Ca2La2Zn2Al (R3m), (4,4) superlattice
functional: PET-OMat-S (machine-learned potential)
E_form: -0.2 eV atom⁻¹